Formula, System, Theory, Remark, Result
a-InGaZnO4, "Ga atom (bonded to 5 O; 2.36 Å from the defect) at interstitial H (charge +1; as a hydroxyl; nearest metals Ga at 2.4 Å, Zn at 2.4 Å, Zn at 2.5 Å, Zn at 2.8 Å and Ga at 2.9 Å)", HSE06 on r2SCAN geometries, such values missed their lab check; a learned potential made the glass, ⁷¹Ga quadrupole coupling constant (C_Q) 10.7 MHz
a-SiO2 functionalized with OH at 4.1 groups/nm², "C atom (in C8H18N2W; bonded to N and 3 C; one of 2 alike) of the adsorbed product of the step O-H* + O-W(NtBu)2(NMe2)* → (O)2W(NtBu)2* + HNMe2 (earlier: W(NtBu)2(NMe2)2 binds at O-H and loses NMe2 as HNMe2), adsorbed at a surface density of 0.69 × 10¹⁴ per cm²", PBEsol ΔSCF on r2SCAN+rVV10 geometries, "its lab check passed, but had no case like this; one small patch, and a learned potential made the glass; the surface is metastable, as it has a lower form; the product may have lower forms", BE(C 1s) relative to E_vac of the surface prior to adsorption (single-line experimental calibration) 291.10 eV